First-principles data

Task: estimate the PET-OMAD-S (machine-learned potential) result for YCuSn (P63mc) (on the lattice of ZrCuSn).
Answer: lowest optical phonon at the zone centre (negative if imaginary) 124.8 cm⁻¹

Task: estimate the PET-OMat-S (machine-learned potential) result for Hg2ZnCdSTe3 (Amm2).
Answer: transverse speed of sound in a polycrystal 1.523 km/s and elastic Debye temperature 159.8 K

Q: What does PBEsol give for Zr6WPt (I4/mmm) (-0.8% uniaxial strain along [110])?
A: The lowest optical phonon at the zone centre (negative if imaginary) is 98.56 cm⁻¹.

Task: estimate the HSE03 result for CdZn2SeTe2 (P3m1).
Answer: calculated smallest direct gap 0.889 eV

Task: estimate the HSE06 result for Mg3GaC (Pm-3m).
Answer: density of states within about 0.2 eV of the Fermi level 0.289 states/eV per atom, shear modulus (Hill average) 43.45 GPa, Young's modulus (Hill average) 107.4 GPa, elastic constant C11 131.2 GPa, elastic constant C12 36.07 GPa and elastic constant C44 40.92 GPa

Task: estimate the PET-OMat-S (machine-learned potential) result for NiTa (P4/nmm).
Answer: volume 15 Å³/atom

Task: estimate the AM05 result for TaMo5 (P2/m) (+2% uniaxial strain along [100]).
Answer: density of states within about 0.2 eV of the Fermi level 0.513 states/eV per atom

Q: What does PBEsol give for V2Ta3CN4 (P3m1)?
A: The phonon-limited resistivity at 300 K is 27 μΩ cm.

Q: What does AFQMC give for KBaP (F-43m)?
A: The cohesive energy is 2.905 eV/atom.

Task: estimate the MACE-MPA-0 (machine-learned potential) result for PbTe2 (I4/mcm) (remark: without LO-TO splitting).
Answer: highest zone-center phonon frequency 138 cm-1

Task: estimate the PBEsol result for Pt7AgGe2 (Cm) (remark: without LO-TO splitting).
Answer: highest zone-center phonon frequency 261 cm-1

Task: estimate the r2SCAN+rVV10 result for SnBi4Se7 (P-3m1) (remark: without LO-TO splitting).
Answer: highest zone-center phonon frequency 181 cm-1

Task: estimate the r2SCAN result for InPd2Gd (Fm-3m).
Answer: density of states within about 0.2 eV of the Fermi level 0.527 states/eV per atom, mean Fermi velocity 6.678 10⁵ m/s, spin polarisation near the Fermi level 1.20 % and largest spin moment on one atom 7.115 μB

Q: What does r2SCAN give for Zn3Pt2Y (Cmmm)?
A: The lattice constant a is 5.266 Å, the lattice constant b is 9.110 Å, the lattice constant c is 4.254 Å, the density is 10.99 g/cm³, the mean distance to the nearest neighbour is 2.684 Å and the mean distance from Y to its 6 nearest neighbours is 3.039 Å.

Task: estimate the optB88-vdW result for ordered Hf0.5Zr0.5S2 (P2/m) (uniaxially strained by -2% along [010]).
Answer: calculated band gap 0.9 eV

Task: estimate the r2SCAN result for InAlB2N4 (Pmm2).
Answer: volume 9 Å³/atom